First-principles data

Ac5RuS4 (I4/m), (001) surface
functional: r²SCAN
adsorption energy of the undissociated N2 molecule with the r²SCAN meta-GGA: -1.53 eV

Y8RhSe7 (Cmmm, orthorhombic), (010) slab
functional: r²SCAN
adsorption energy of the undissociated N2 molecule with the r²SCAN meta-GGA: -0.95 eV

Ba7Ga2Bi (Cmc21), (001) surface
functional: r²SCAN
adsorption energy of the undissociated N2 molecule with the r²SCAN meta-GGA: -1.69 eV